Calculated properties

crystal & case & theory & remark & result \\
\hline
amorphous SiO$_2$ film with Ru(0001) top and bottom electrodes and 1.1 × 10¹⁴ cm⁻² of extra oxygen & Si atom (bonded to 3 O at 1.63 to 1.68 Å and 1 N at 1.65 Å; bonded to the added N; 4.6 Å into the amorphous SiO2 from the electrode's outer plane) at N on O's site (4.4 Å into the amorphous SiO2 from the electrode's outer plane) in a stack & LAK ΔSCF on r2SCAN geometries & atoms' shifts narrowly missed their lab check; one small model of the interface; the oxide's binding energies are probably too high & core-level Si 2p binding energy (from the Fermi level, calibrated to one measured line) 101.12 eV \\
a-HfO$_2$/a-InGaZn$_4$O$_7$ stack & added Si atom (bonded to 4 O at 1.61 to 1.70 Å; 2.3 Å into the amorphous InGaZn4O7 from the interface) at Si on Zn's site with added H (charge +3; 3.7 Å into the amorphous InGaZn4O7 from the interface) in a stack & r2SCAN ΔSCF on HSE06 geometries & atoms' shifts narrowly missed their lab check; one small model of the interface; includes a wider rearrangement of the stack & core-level Si 2p binding energy (from the valence band maximum of amorphous InGaZn4O7, calibrated to one measured line) 101.43 eV \\